Computed values

r2SCAN+SOC run on NiPd6Zn2 (P42/mnm) finished: orbital moments (spins along c, Ni) = 0.074 μB, orbital moments (spins along a, Ni) = 0.066 μB